At the PET-OMAD-S (machine-learned potential) level, ZnPb3S3Se (space group R3m) shows a min. optical phonon freq. at Γ (imag. as negative) of 40.24 cm⁻¹.

According to r2SCAN, CdHg5S2Te4 (space group P3m1) has a min. optical phonon freq. at Γ (imag. as negative) of 13.12 cm⁻¹.

According to LDA, Sn3As4 (space group P-43m) (at 1 GPa) has a min. optical phonon freq. at Γ (imag. as negative) of 59.70 cm⁻¹.

At the PBEsol level, Be3SnS3Se (space group Pmm2) shows a min. optical phonon freq. at Γ (imag. as negative) of 22.40 cm⁻¹.

According to PET-OMat-S (machine-learned potential), Al2Ir2FeMnSc2 (space group P-4m2) has a min. optical phonon freq. at Γ (imag. as negative) of 70.29 cm⁻¹.

At the rVV10 level, C20H8Cl4N2 (space group P21/c) (at 1 GPa) shows a min. optical phonon freq. at Γ (imag. as negative) of 30.32 cm⁻¹.

According to MACE-MPA-0 (machine-learned potential), W2V2TaSi10 (space group I4/mmm) has a min. optical phonon freq. at Γ (imag. as negative) of 61.25 cm⁻¹.

At the SevenNet-l3i5 (machine-learned potential) level, BaSrCa2S8 (space group P422) shows a min. optical phonon freq. at Γ (imag. as negative) of 74.77 cm⁻¹.

At the SevenNet-l3i5 (machine-learned potential) level, Gd2NBi (space group P4/nmm) shows a min. optical phonon freq. at Γ (imag. as negative) of 34.70 cm⁻¹.

At the PBEsol level, CdSrCs2Sb2 (space group P-4m2) shows a min. optical phonon freq. at Γ (imag. as negative) of 42.54 cm⁻¹.

According to PBEsol, CuCaOS (space group P63mc) has a min. optical phonon freq. at Γ (imag. as negative) of 59.96 cm⁻¹.

At the PBEsol+D3 level, InZnRbCl6 (space group P312) shows a min. optical phonon freq. at Γ (imag. as negative) of 39.37 cm⁻¹.

According to PBEsol, SnAgRhZr (space group F-43m) has a min. optical phonon freq. at Γ (imag. as negative) of 94.94 cm⁻¹.

According to PBEsol, MgZnHg2Te4 (space group I-42m) has a min. optical phonon freq. at Γ (imag. as negative) of 27.65 cm⁻¹.

According to PET-OMAD-S (machine-learned potential), NiCaBr6 (space group R-3) has a min. optical phonon freq. at Γ (imag. as negative) of 53.41 cm⁻¹.

According to PET-OMat-S (machine-learned potential), V11Cr (space group Cmmm) has a min. optical phonon freq. at Γ (imag. as negative) of 130.2 cm⁻¹.

At the PET-MAD-S 1.6 (machine-learned potential) level, InAgZr (space group P-62m) shows a min. optical phonon freq. at Γ (imag. as negative) of 44.64 cm⁻¹.

At the PET-MAD-S 1.6 (machine-learned potential) level, SrMgSb (space group I4/mmm) shows a min. optical phonon freq. at Γ (imag. as negative) of 65.17 cm⁻¹.

At the PET-MAD-S 1.6+D3(BJ) (machine-learned potential) level, SiI3At (space group Pmn21) shows a min. optical phonon freq. at Γ (imag. as negative) of 17.06 cm⁻¹.

At the PET-OMAD-S+D3(BJ) (machine-learned potential) level, AlGaIn2Sb4 (space group R3m) shows a min. optical phonon freq. at Γ (imag. as negative) of 27.71 cm⁻¹.

At the SevenNet-l3i5 (machine-learned potential) level, PtIrLaSi2 (space group P4/nmm) shows a min. optical phonon freq. at Γ (imag. as negative) of 59.88 cm⁻¹.

According to MACE-MPA-0 (machine-learned potential), Ni7Ta (space group P-6m2) has a min. optical phonon freq. at Γ (imag. as negative) of 92.89 cm⁻¹.

According to LDA, CdKRbTe (space group F-43m) has a min. optical phonon freq. at Γ (imag. as negative) of 45.90 cm⁻¹.

At the SG4 level, CdPt5Si (space group P4/mmm) shows a min. optical phonon freq. at Γ (imag. as negative) of 62.47 cm⁻¹.